Formula  Method  Remark  Result
Sr0.5Pb0.5TiO3/NaSbO3 on SrTiO3(001)  a dielectric-dependent hybrid + SOC  -  hole barrier from the first layer into the second 2.00 eV; theoretical first layer's gap 2.54 eV; theoretical second layer's gap 3.31 eV
Ga0.1875In0.8125As/In0.125Al0.75Ga0.125As0.5Sb0.5 interface, strained to In0.75Al0.25As (001)  HSE06 + SOC  -  hole barrier from the first layer into the second -0.0237 eV; theoretical first layer's gap 0.406 eV
AgTaO3/NaTaO3 interface, strained to SrTiO3 (001)  a dielectric-dependent hybrid + SOC  -  hole barrier from the first layer into the second 0.914 eV; theoretical first layer's gap 3.28 eV; theoretical second layer's gap 4.45 eV
In0.125Al0.3125Ga0.5625As/ZnTe0.125Se0.875 interface, strained to In0.125Ga0.875As (110)  HSE06 + SOC  -  hole barrier from the first layer into the second 0.615 eV; theoretical first layer's gap 1.53 eV; theoretical second layer's gap 2.06 eV
In0.375Al0.625P0.9375Sb0.0625/Hg0.3125Zn0.6875S0.4375Te0.5625 interface, strained to In0.3125Ga0.6875As (110)  HSE06 + SOC  -  hole barrier from the first layer into the second -0.253 eV; theoretical first layer's gap 1.83 eV; theoretical second layer's gap 1.18 eV
β-Ga1.5Al0.5O3/β-Ga0.5Al1.5O3 interface, strained to β-Ga0.5Al1.5O3 (001)  a dielectric-dependent hybrid + SOC  this method failed a lab check: barrier for holes  hole barrier from the first layer into the second 0.252 eV
GaN/Ga0.375Al0.625N interface, strained to GaN (0001)  HSE06 + SOC  this method failed a lab check: barrier for holes  hole barrier from the first layer into the second 0.369 eV
PbTiO3/NaSbO3 interface, strained to LSAT (001)  a dielectric-dependent hybrid + SOC  -  hole barrier from the first layer into the second 2.21 eV; theoretical first layer's gap 2.30 eV; theoretical second layer's gap 3.63 eV
LaScO3/KNbO3 interface, strained to LaScO3 (001)  a dielectric-dependent hybrid + SOC  -  hole barrier from the first layer into the second -0.278 eV; theoretical first layer's gap 6.17 eV; theoretical second layer's gap 2.79 eV
In0.5625Ga0.4375As0.875P0.125/Al0.4375In0.5625P interface, strained to Al0.4375In0.5625P (001)  HSE06 + SOC  -  hole barrier from the first layer into the second 0.802 eV; theoretical first layer's gap 0.798 eV
Ge0.875Si0.125/GaSb0.5P0.5 interface, strained to In0.25Ga0.75As (110)  HSE06 + SOC  -  hole barrier from the first layer into the second 0.306 eV; theoretical first layer's gap 0.392 eV; theoretical second layer's gap 1.29 eV
Ge/GaAs0.6875Sb0.3125 on Ge(110)  HSE06 + SOC  -  hole barrier from the first layer into the second 0.121 eV; theoretical first layer's gap 0.716 eV; theoretical second layer's gap 0.940 eV
β-Ga2O3/β-Ga1.25Al0.75O3 interface, strained to β-Ga2O3 (−201)  a dielectric-dependent hybrid + SOC  this method failed a lab check: barrier for holes  hole barrier from the first layer into the second 0.0873 eV
Ga0.1875Al0.8125N/Ga0.75Al0.25N interface, strained to AlN (0001)  HSE06 + SOC  this method failed a lab check: barrier for holes  hole barrier from the first layer into the second -0.557 eV
ZnO/Cd0.25Zn0.75O on Cd0.25Zn0.75O(10−10)  HSE06 + SOC  this method failed a lab check: barrier for holes  hole barrier from the first layer into the second -0.0319 eV
β-Ga1.75In0.25O3/β-Ga1.75Al0.25O3 interface, strained to β-Ga1.75Al0.25O3 (−201)  a dielectric-dependent hybrid + SOC  this method failed a lab check: barrier for holes  hole barrier from the first layer into the second 0.160 eV